Simulation summary

| crystal | symmetry | system | functional | remark | ΔE_sub [eV] |
|---|---|---|---|---|---|
| La₄Ge₂As | I-42d | gallium atom occupying a germanium lattice site (Ga_Ge), 1 out of 8 | r2SCAN | - | 0.9 |
| V₃Cr | P4/mmm | iron atom occupying a chromium lattice site (Fe_Cr), 1 out of 8 | MS-B86bl | doubtful: it includes the strain energy of another functional's geometry | -0.8 |
| Ba₂PtCu | R3m | potassium atom occupying a barium lattice site (K_Ba) (site 1 of 2), 1 out of 14 | r2SCAN+SOC | doubtful: it includes the strain energy of another functional's geometry | 0.9 |
| Sr₂ZrTaO₆ | P-1 | vanadium atom occupying a tantalum lattice site, 1 out of 4 | HSE06 | doubtful: it includes the strain energy of another functional's geometry | -2.6 |
| KMgTlSiTe₄ | I222 | phosphorus atom occupying a tellurium lattice site (P_Te), 1 out of 16 | r2SCAN+D3(BJ)-ATM | doubtful: it includes the strain energy of another functional's geometry | 1.8 |
| Au₁₃Ag₃ | Amm2 | lithium atom occupying a silver lattice site (Li_Ag) (next to 2 Ag and 10 Au), 1 out of 6 | LDA | doubtful: it includes the strain energy of another functional's geometry | -1.1 |
| ordered Sr₀.₈Ca₀.₂O | I4/m | copper atom occupying a calcium lattice site (Cu_Ca), 1 out of 4 | r2SCAN | - | 6.1 |
| L12 Fe₃Ge | - | manganese atom occupying an iron lattice site (Mn_Fe), 1 out of 24 | PBEsol | doubtful: the reference from which the result counts may be unsound | 0.0 |
| chalcopyrite CdSiP₂ | - | selenium atom occupying a cadmium lattice site (Se_Cd), 1 out of 10 | r2SCAN | - | 2.3 |
| ZrTa5Al2C4 | P-3m1 | V substituting for Ta (site 3 of 3), 1 in 20 | optPBE-vdW | - | 0.6 |
| Ta5W4Mo | P4/mmm | Hf substituting for Ta (site 3 of 3), 1 in 20 | MACE-MPA-0 (machine-learned potential) | - | 0.6 |
| Cd₄HgZn₃Se₈ | P3m1 | antimony atom occupying a selenium lattice site (Sb_Se) (site 4 of 8), 1 out of 24 | PET-OMat-S+D3(BJ) (machine-learned potential) | - | 2.3 |